Simulation summary

Compound & Method & Remark & Migration barrier of the Co_Cu–V_Cu complex [eV] \\
\hline
Co diffusion in Cu (bulk) & r2SCAN+rVV10 & the same calculation in r2SCAN missed its lab check & 0.86 \\